Simulation summary

Within DFT (r2SCAN), Gd<sub>2</sub>MgSiO<sub>6</sub> (#14) is found to have a density of 7.30 g/cm³, an energy above competing phases of 53 meV/atom and a cohesive energy of 6.54 eV/atom.
Within DFT (r2SCAN), Zn<sub>3</sub>NiTi<sub>2</sub>O<sub>9</sub> (#158) is found to have a density of 5.56 g/cm³, an energy above competing phases of 88 meV/atom and a cohesive energy of 5.03 eV/atom.
LaInSb<sub>2</sub> (#62) was studied in DFT (r2SCAN), where its density equals 6.92 g/cm³, its energy above competing phases equals 61 meV/atom, its cohesive energy equals 3.69 eV/atom and its states at Fermi level equals 0.25 per eV per atom.
SrNb<sub>2</sub>CN<sub>2</sub> (#194) was studied in DFT (r2SCAN), where its density equals 6.93 g/cm³, its energy above competing phases equals 75 meV/atom, its cohesive energy equals 6.32 eV/atom and its states at Fermi level equals 0.17 per eV per atom.